Calculated properties

trigonal CuAuTe₂ (space group P3m1); revTPSS; volume: 27 Å³ per atom
monoclinic Ag₂Te₂S (space group C2/m); DFT-PBEsol; volume: 26 Å³ per atom